| Crystal | Space group | System | Theory | Remark | Result |
|---|---|---|---|---|---|
| bare anatase TiO2(101) | - | Cl atom (bonded to 3 F, and to O of the surface) of intact adsorbed ClF3, coverage 0.86 per nm² | r2SCAN on r2SCAN+rVV10 geometries | at best metastable, as a reacted form is lower | initial-state Bader charge of Cl (no core hole) 1.17 e |
| monoclinic HfO2 | P21/c | W on Hf's site next to Zr on Hf's site, charge +1, spin 1/2, about C1 symmetry, nucleus: W with 7 O at 1.91 to 2.21 Å, part of the defect and with the most spin | DD-PBE0 on HSE06 geometries | transition-metal guests' couplings missed their lab check; much of the isotropic part may be the PAW potential's error; the PAW potential made test molecules' isotropic parts too large; the orbital term is left out, and may be large; the isotropic part lacks core polarization | isotropic component of the ¹⁸³W hyperfine interaction -196 MHz |